Simulation summary

ZrSSe, sheet; PBE+D3(BJ); computed smallest direct gap 1.239 eV
C15 HfZn₂ [Fd-3m]; GGA-PBE (remark: doubtful); density of states within about 0.4 eV of the Fermi level 0.912 states/eV per atom